Calculations on trigonal NaGeReO6 (#149) with DFT (r2SCAN) yield a volume of 12.4 Å³ per atom.